Calculations on Au6InSb (space group P4/mmm) with r²SCAN yield an average interband ε₂ between 800 and 2500 nm of 57.
Calculations on Ba2NbOS3 (space group Immm) with r²SCAN yield a K/μ of 1.92, a longitudinal wave velocity of 5.06 km/s, a transverse acoustic velocity of 2.81 km/s, an average acoustic velocity of 3.13 km/s, a θ_Debye of 326 K and a minimal lattice thermal conductivity (k_min) of 0.73 W/(m·K).
Calculations on Cu₆GaSn (space group #187) with r²SCAN yield a real part of the dielectric constant at a wavelength of 633 nm of -3.0 and a dielectric loss factor ε″ at 633 nm wavelength of 5.9.
Calculations on boron oxide-II with r²SCAN shifted to the HSE06 gap yield a direct absorption onset at α = 1 μm⁻¹ of 10.92 eV, a calculated onset energy in excess of the band gap Eg of 0.29 eV, a direct absorption onset at α = 10 μm⁻¹ of 11.25 eV, an absorption coefficient at 589 nm from direct transitions of 0.00 per μm and a maximum theoretical PV efficiency for a 0.5-micrometer-thick absorber (direct absorption only) of 0.0 %.
With r²SCAN, we obtain for LaRh₃Si₇ (space group #167) a La 5d orbital occupancy per atom of 2.3, a lanthanum 5d band centre (filled states only, Fermi level at zero) of -4.12 eV, a La 4f orbital occupancy per atom of 0.2, a lanthanum 4f band centre (filled states only, Fermi level at zero) of -2.79 eV, a Rh 4d orbital occupancy per atom of 8.3 and a rhodium 4d band centre (filled states only, Fermi level at zero) of -4.05 eV.
Calculations on AgPbFeF₆ (space group #102) with r²SCAN+U yield a distance to the convex hull of 42 meV atom⁻¹, a ρ_calc of 5.56 g cm⁻³ and a formation energy with SOC of -2.226 eV/atom.
Calculations on GaTh₄Se₃ (space group #221) with r²SCAN+rVV10 yield an interband contribution to ε2 at 0.5 eV of 56, an interband contribution to ε2 at 0.75 eV of 56, an interband contribution to ε2 at 1 eV of 28, an interband contribution to ε2 at 1.25 eV of 18, an interband contribution to ε2 at 1.5 eV of 11 and an interband contribution to ε2 at 2 eV of 10.
With r²SCAN+U, we obtain for Li₆NiFe(CO₃)₂(PO₄)₂ (space group #6) a largest on-site spin moment (sphere-integrated) of 3.41 μB.